Computed values

Within DD-RSH-CAM, Sn substituting for P (next to 4 In) in In2Al3P5 [I-4m2] (1 in 25) is found to have a calculated widest gap near the Fermi level of 1.254 eV, a calculated gap between filled and empty levels of 0.000 eV, a net spin moment of the cell of 1 μB and a largest spin moment on one atom of 0.210 μB.